Simulation summary

crystal & symmetry & theory & remark & formation energy [eV per atom] \\
\hline
In4BSb5 & Imm2 & hybrid DFT (HSE06) & doubtful: it includes the strain energy of another functional's geometry & 0.0 \\